DFT results

Within PBEsol, SrCaRuO₄ [I4mm] is found to have an enthalpy of formation of -2.2 eV/atom.

Within MACE-MPA-0 (machine-learned potential), Ta₃Nb₃CN₂ [P3m1] is found to have an enthalpy of formation of -0.8 eV/atom.

ordered Ir₂Si₀.₅Ge₀.₅ [P6̄m2] was studied in rVV10 (remark: doubtful: it includes the strain energy of another functional's geometry), where its enthalpy of formation equals 0.0 eV/atom.

Re₂WTaTe₈ [Pm] was studied in PET-OMat-S (machine-learned potential) (remark: doubtful: it includes the strain energy of another functional's geometry), where its enthalpy of formation equals -0.1 eV/atom.

Within PBEsol, InGaAlAs₃ [P3m1] is found to have an enthalpy of formation of -0.3 eV/atom.

Within PBEsol, MnNiH₄ [P4/mmm] is found to have an enthalpy of formation of 0.0 eV/atom.

Within PET-OMat-S (machine-learned potential), Si₈C₅Ge₃ [Cm] is found to have an enthalpy of formation of 0.2 eV/atom.

Within PET-MAD-S 1.6 (machine-learned potential), Ag2In2SeTe3 [Pm] (Pm order with 58% unlike pairs) is found to have an enthalpy of formation of -0.4 eV/atom.

Co5Ga3Al2 [R-3m] was studied in MACE-MPA-0 (machine-learned potential), where its enthalpy of formation equals -0.4 eV/atom.

Within PBEsol, In₂AlSb₂As [P3m1] is found to have an enthalpy of formation of -0.1 eV/atom.

Within r²SCAN, ordered NbW₀.₅Mo₀.₅Se₄ [Pmm2] (remark: doubtful: it includes the strain energy of another functional's geometry) is found to have an enthalpy of formation of -0.8 eV/atom.

Within PBE, Li₆SnWS₈ [P4̄2m] is found to have an enthalpy of formation of -0.9 eV/atom.

Within PET-OMat-S (machine-learned potential), TiMo₃C₄ [P3m1] is found to have an enthalpy of formation of 0.0 eV/atom.

HfSn₃S₈ [R3̄m] was studied in r²SCAN, where its enthalpy of formation equals -0.8 eV/atom.

Within PBEsol, WReO₆ [P4/mmm] (remark: doubtful) is found to have an enthalpy of formation of -1.9 eV/atom.

Within PBE, MgCd3Zn2S6 [P3m1] is found to have an enthalpy of formation of -0.8 eV/atom.

Within LDA, ordered InAs₀.₂Sb₀.₈ [P4/mmm] is found to have an enthalpy of formation of 0.1 eV/atom.

Mg2Cd4Se3Te3 [P3m1] was studied in r²SCAN (remark: doubtful: it includes the strain energy of another functional's geometry), where its enthalpy of formation equals -0.8 eV/atom.

TaWCN [P3m1] was studied in PBEsol, where its enthalpy of formation equals -0.5 eV/atom.

Within PET-OMAD-S (machine-learned potential), Ir2Cu3Al3 [P-6m2] is found to have an enthalpy of formation of -0.3 eV/atom.

Within PBEsol, WCoNiSi₆ [P3m1] is found to have an enthalpy of formation of -0.3 eV/atom.

Within PBEsol, AuCd₃ [Pm3̄m] is found to have an enthalpy of formation of -0.1 eV/atom.

Within PBE, Tb₂FeB₂ [Cmc2₁] is found to have an enthalpy of formation of -0.1 eV/atom.

BaHfSiCl [R3m] was studied in PBE, where its enthalpy of formation equals -0.7 eV/atom.